Simulation summary

According to BEEF-vdW, Rb2MgO2 in Ibam has a mean atomic volume of 20.4 A^3/atom.

According to PBEsol, Sn2Ge4SiC in Fmm2 (+0.8% uniaxial strain along [001]) has a mean atomic volume of 21.8 A^3/atom.